Q: What does optB88-vdW//rev-vdW-DF2 give for the bond-breaking step HCHO* → HCO* + H* on chlorine-precovered ruthenium (0001), 5.9 Cl nm⁻² (slab cell with a surface area of 1.02 nm²) (remark: the same calculation in rev-vdW-DF2 missed its lab check on clean surfaces' barriers; any barrier to entering the layer is left out)?
A: The energy of the transition state relative to the gas-phase reactant is -0.67 eV.